* Cl(ads) on bare GaAs(110), atomic adsorption, surface coverage 0.74 /nm²: r2SCAN+rVV10 Q<sub>Bader</sub>(adsorbate), net -0.62 e, vacuum level shift upon adsorption 0.32 eV, size of the Hirshfeld-partitioned spin moment on the adsorbed species 0.00 Bohr magnetons
* V_OH defect (one H inside an O vacancy) in a-In-Ga-Zn-O with In:Ga:Zn = 5:1:3, average over sites, Fermi energy at the conduction band bottom, with respect to ½O<sub>2</sub> and ½H<sub>2</sub>: r2SCAN (remark: a learned potential made the glass; not checked against measurements; some of its traps are shallow in r2SCAN, and may ionise in a larger cell) formation energy at charge -1 5.25 eV